Relaxed structures from a DFT study of the reaction Ru(dmpd)2* → Ru(dmpd)* + dmpd* on Ru(0001) precovered with 5.0 H per nm²

They can include metastable forms and reference structures, such as a clean host or a free molecule. Learned potentials proposed many of the starting structures, and made any amorphous part.

A slab (H8Ru100), relaxed in rev-vdW-DF2 with the first 50 atoms held:
108
Lattice="13.5531 0 0 -6.7765 11.7373 0 0 0 27.5" pbc="T T F"
Ru 0 1.565 6
Ru 2.711 1.565 6
Ru 5.421 1.565 6
Ru 8.132 1.565 6
Ru 10.842 1.565 6
Ru -1.355 3.912 6
Ru 1.355 3.912 6
Ru 4.066 3.912 6
Ru 6.777 3.912 6
Ru 9.487 3.912 6
Ru -2.711 6.26 6
Ru 0 6.26 6
Ru 2.711 6.26 6
Ru 5.421 6.26 6
Ru 8.132 6.26 6
Ru -4.066 8.607 6
Ru -1.355 8.607 6
Ru 1.355 8.607 6
Ru 4.066 8.607 6
Ru 6.776 8.607 6
Ru -5.421 10.955 6
Ru -2.711 10.955 6
Ru 0 10.955 6
Ru 2.711 10.955 6
Ru 5.421 10.955 6
Ru 1.355 0.782 8.138
Ru 4.066 0.782 8.138
Ru 6.777 0.782 8.138
Ru 9.487 0.782 8.138
Ru 12.198 0.782 8.138
Ru 0 3.13 8.138
Ru 2.711 3.13 8.138
Ru 5.421 3.13 8.138
Ru 8.132 3.13 8.138
Ru 10.843 3.13 8.138
Ru -1.355 5.477 8.138
Ru 1.355 5.477 8.138
Ru 4.066 5.477 8.138
Ru 6.777 5.477 8.138
Ru 9.487 5.477 8.138
Ru -2.711 7.825 8.138
Ru 0 7.825 8.138
Ru 2.711 7.825 8.138
Ru 5.421 7.825 8.138
Ru 8.132 7.825 8.138
Ru -4.066 10.172 8.138
Ru -1.355 10.172 8.138
Ru 1.355 10.172 8.138
Ru 4.066 10.172 8.138
Ru 6.777 10.172 8.138
Ru 0.01 1.566 10.264
Ru 2.713 1.557 10.258
Ru 5.423 1.568 10.277
Ru 8.127 1.563 10.263
Ru 10.839 1.567 10.269
Ru -1.357 3.907 10.261
Ru 1.355 3.912 10.269
Ru 4.064 3.911 10.267
Ru 6.773 3.913 10.279
Ru 9.49 3.913 10.267
Ru -2.707 6.267 10.264
Ru -0.002 6.265 10.266
Ru 2.711 6.261 10.285
Ru 5.421 6.266 10.266
Ru 8.129 6.259 10.277
Ru -4.069 8.61 10.266
Ru -1.355 8.609 10.278
Ru 1.355 8.614 10.26
Ru 4.065 8.599 10.27
Ru 6.78 8.61 10.264
Ru 0 10.949 10.264
Ru -5.42 10.953 10.271
Ru -2.708 10.955 10.27
Ru 2.707 10.955 10.273
Ru 5.423 10.954 10.275
Ru 4.059 0.776 12.332
Ru 9.491 0.787 12.344
Ru 2.717 3.118 12.344
Ru 1.352 5.472 12.35
Ru 9.477 5.493 12.347
Ru -2.727 7.83 12.35
Ru 0.016 7.828 12.348
Ru 8.137 7.832 12.332
Ru -4.066 10.177 12.329
Ru -1.355 10.185 12.336
Ru 1.347 10.17 12.333
Ru 4.066 10.165 12.35
Ru 6.786 10.152 12.335
Ru 1.381 0.77 12.357
Ru 6.772 0.764 12.351
Ru 12.198 0.766 12.369
Ru 0.005 3.131 12.391
Ru 5.408 3.122 12.357
Ru 8.149 3.119 12.372
Ru 10.826 3.13 12.358
Ru -1.353 5.479 12.367
Ru 4.083 5.469 12.378
Ru 6.776 5.493 12.354
Ru 2.692 7.85 12.354
Ru 5.437 7.839 12.352
H 0.023 1.546 13.431
H 6.782 2.316 13.423
H -1.354 3.936 13.437
H 2.722 4.669 13.426
H 8.15 4.708 13.427
H -1.354 7.049 13.426
H 4.086 7.06 13.413
H 4.074 11.726 13.439
